Q: What does r2SCAN give for the (101) facet of Co$_3$NiSi$_4$ (Pm)?
A: The specific surface energy is 2.34 J/m^2.

Task: estimate the r2SCANh result for Al$_4$Ge$_3$O$_{12}$ (P2$_1$2$_1$2).
Answer: calculated min. direct gap 5.15 eV, mass per unit volume 4.69 g/cm³ and energy above the convex hull of competing phases 48 meV per atom